Computed values

With r2SCAN on HSE06 geometries, we obtain for a Pd_{Zn} center in B4 zinc oxide (charge -1, spin 1/2, about Cs symmetry, nucleus: O with 3 Zn at 1.93 Å and 1 Pd at 2.31 Å, 2.31 Å from the atom with the most spin) a C_Q(¹⁷O) of 1.27 MHz and a spin-up minus spin-down electron count in the atom's Voronoi cell of 0.085 electrons.

Calculations on the C_{Si}–Mg_{Si} pair in 4H-silicon carbide (space group P6₃mc) (hk configuration on Si sites, total magnetic moment 3 μ_B for q = +1 and 2 μ_B for q = 0) with r²SCAN (remark: the spin is unsure; this method missed its lab check) yield a (+/0) charge transition level above the VBM of 0.04 eV and a (+/0) charge transition level below the CBM of 2.57 eV.

Calculations on the reaction Ga(CH3)3(g) → Ga(CH3)2* + CH3* (dissociative adsorption; Ga(CH3)2 goes to the Sb atom and CH3 to the Ga atom) at two bonded surface atoms (bare Ga and bare Sb) on clean GaSb(110) (1.58 nm² cell) with r2SCAN+rVV10 (remark: not checked against measurements) yield an adsorption energy before reaction, E(adsorbed) − E(separated) of -0.88 eV and an E_rxn (product vs. separated reactants) of -1.23 eV.

With HSE, we obtain for a Si atom (bonded to 2 O at 1.63 to 1.64 Å and 2 Si at 2.33 Å; bonded to the added O; 0.6 Å into the Si from the interface) at a Si dangling bond (backed by two Si and one O) with added OH (charge 0; 0.4 Å into the amorphous HfO2 from the interface) in a stack of HfO₂/Si(001) (remark: one small model of the interface) an IAO atomic charge of silicon in the electronic ground state of 1.06 e.

Calculations on the etch step (*O)3SiF + HF(g) + H2O(g) → (*O)2SiF2 + *OH + H2O(g) (HF breaking the Si-O back bond, with H2O as the proton's relay; biaxially strained by -2%) on α-cristobalite SiO₂(101) at a single-silanol coverage of 4.9 groups/nm² (periodic slab with a lateral area of 1.57 nm²) with transition-state theory on RPBE//r2SCAN+rVV10 (remark: r2SCAN+rVV10 missed its lab check on barriers) yield a log₁₀[k(25 °C)/s⁻¹] for reaction from the adsorbed complex of -16.7, a log₁₀[k(250 °C)/s⁻¹] for reaction from the adsorbed complex of -4.7 and a log₁₀[k(600 °C)/s⁻¹] for reaction from the adsorbed complex of 1.7.

Calculations on an O atom (bonded to 2 In and 1 Ga; 4.00 Å from the defect) at an O vacancy (charge +2; the missing O was bonded to 2 In and 1 Ga; nearest metals In at 1.6 Å, Ga at 2.6 Å, In at 2.6 Å, Ga at 3.1 Å and Ga at 3.6 Å) in non-crystalline In-Ga oxide of metal composition In:Ga = 1:2 with r²SCAN (remark: such values missed their lab check; a learned potential made the glass; includes a lasting rearrangement of the glass) yield a C_Q(¹⁷O) of 4.27 MHz and an EFG asymmetry parameter η of 0.38.

Calculations on a Zn atom (with a share of the trapped electrons; neighbours O at 1.98, 2.01 and 2.04 Å; nearest metal In at 2.56 Å; 1.89 Å from the defect) at an O vacancy holding one H (charge -1; as H on metal; the missing O was bonded to 2 In and 2 Zn; nearest metals Zn at 1.9 Å, In at 1.9 Å, Zn at 2.4 Å, In at 2.6 Å and Zn at 3.0 Å) in non-crystalline In-Zn oxide of metal composition In:Zn = 1:2 with HSE06 on r2SCAN geometries (remark: such values missed their lab check; a learned potential made the glass; it may ionize in a larger cell; metals trap two of the electrons, and in HSE06 such forms are almost never as stable as charge +1) yield a ⁶⁷Zn C_Q of 14.4 MHz and an EFG asymmetry parameter η of 0.39.

With LAK on r2SCAN geometries, we obtain for a Zn atom (bonded to 3 O; to 4 O without the defect; 3.50 Å from the defect) at an O vacancy with one H 3.9 Å away (charge -1; as H on metal; the missing O was bonded to 2 In and 1 Zn; the metals nearest to the vacant site are Ga at 1.1 Å, Zn at 1.8 Å, Zn at 2.0 Å, In at 3.3 Å and Zn at 3.4 Å) in amorphous In-Ga-Zn oxide (In:Ga:Zn = 3:1:1) (remark: such values missed their lab check; a learned potential made the glass; it may ionize in a larger cell; metals trap two of the electrons, and in HSE06 such forms are almost never as stable as charge +1) a ⁶⁷Zn C_Q of 50.0 MHz.

With LAK on r2SCAN geometries, we obtain for an O atom (bonded to 1 In, 1 Ga and 1 Zn; 3.02 Å from the defect) at an O vacancy (charge 0; the missing O was bonded to 2 In and 2 Zn; nearest metals In at 1.3 Å, Zn at 2.1 Å, In at 2.4 Å, Zn at 3.1 Å and Zn at 3.1 Å) in amorphous oxide with a metal composition of In:Ga:Zn = 2:1:3 (remark: such values missed their lab check; a learned potential made the glass) a C_Q(¹⁷O) of 4.71 MHz.

With HISS, we obtain for O vacancy in the vicinity of the a-SiO₂/a-ZrO₂ interface (1.3 Å inside amorphous ZrO₂ from interface 2, site with 3 bonds to Zr, E_F set at E_V of amorphous ZrO₂, exchange with O₂ molecules) (remark: one site in one model; not checked against measurements) an E_f (q = +1) of 1.39 eV and an E_f (q = 0) of 5.83 eV.

With RPBE at r2SCAN's lattice, we obtain for the Al_{Mg}–B_{Mg} pair in periclase (magnesium oxide) (charge +1, Cs symmetry, local vibrational mode: the 3rd highest of 3) (remark: its lab check passed, but had no case like this) a harmonic vibrational frequency of 766 cm-1.

With HSE06 on r2SCAN geometries, we obtain for β-Ga2O3 (C2/m) with I on 5.56% of the O sites (3.2×10²¹ cm⁻³) (periodic array of neutral dopants, site beside 3 Ga (1 of them tetrahedral), at the undoped r2SCAN lattice, no spin-orbit coupling) (remark: not checked against measurements) a number of free electrons donated by each dopant atom of 1 and a calculated undoped host band gap of 4.151 eV.